First-principles data

formula & symmetry & case & functional & result \\
\hline
TmCd3 & Pm-3m, cubic & - & PBEsol+SOC & electronic DOS in a window of about ±0.2 eV centered on the Fermi energy 2.557 states/eV per atom; highest spin magnetic moment among all atomic sites 1.100 μB; largest orbital moment magnitude on any atom 2.096 μB \\
Cs2La2TeSe3 & P3m1 & +3% biaxial strain in the (11-20) plane & PBE0 & theoretical bandgap energy 2.9 eV \\
Sc2TiO & P6_3/mmc, hexagonal & ε_biax = +2% in the (0001) plane & LAK & electronic DOS in a window of about ±0.2 eV centered on the Fermi energy 0.762 states/eV per atom \\
Mg3Bi2S2Cl8 & C2/m, monoclinic & - & rev-vdW-DF2+U & theoretical bandgap energy 1.9 eV \\
HgSbTe2 & Amm2, orthorhombic & - & LDA & electronic DOS in a window of about ±0.2 eV centered on the Fermi energy 0.419 states/eV per atom; average vF 7.948 10⁵ m/s \\
Cs4RbAuO2S & P4/mmm, tetragonal & - & SevenNet-0 (machine-learned potential) & C44 6.54 GPa; Poisson's ratio νH in the Hill approximation 0.302; longitudinal sound speed in the polycrystalline material 2.660 km s⁻¹; S-wave velocity of the polycrystalline material 1.416 km s⁻¹; Debye temperature derived from elastic moduli 141.2 K \\
Cr8Co & I4/mmm, tetragonal & uniaxially strained by -1.2% along [100] & GGA-PBEsol & theoretical bandgap energy 0.0 eV \\
KNaSr2Cl6 & R3, rhombohedral & ε_biax = -2.4% in the (10-10) plane & mBJ & theoretical bandgap energy 8.0 eV \\